First-principles data

DFT-PBEsol predicts that gadolinium yttrium carbide (GdY₃C₈) (space group Immm) has a calculated electronic band gap of 0.00 eV.
DFT (r2SCAN) predicts that niobium molybdenum germanide (Nb₂MoGe₆) (space group C222) has an enthalpy of formation of -0.23 eV per atom.
DFT-PBEsol gives the point defect Pb_Mn in L12 MnNi₃ (1 in 8) (remark: doubtful) a ΔE_sub of 1.23 eV.
WC predicts that the point defect Te_Se (next to 1 Ge and 1 Si) in SnGe₂SiSe₈ (space group P4̄) (1 in 16) has a calculated maximum bandgap in the neighbourhood of the Fermi energy of 1.471 eV and a calculated HOMO-LUMO gap of 1.471 eV.
hybrid DFT (HSE06) gives cerium iron boride (CeFe₄B₄) (space group P4₂/n) a calculated maximum bandgap in the neighbourhood of the Fermi energy of 0.658 eV and a calculated HOMO-LUMO gap of 0.658 eV.
HSE12 predicts that the Ba₂GeNAs (010) surface (space group P2₁/m) (6.3 Å film) has a calculated smallest direct gap of 0.977 eV.
DFT-PBEsol gives Ru₃PtGa₄ intermetallic (space group R3̄m) a compression modulus of 222 GPa.
r2SCAN+D3(BJ) gives TaSn₂S₃Se₃ (space group Cm) an enthalpy of formation of -0.66 eV per atom.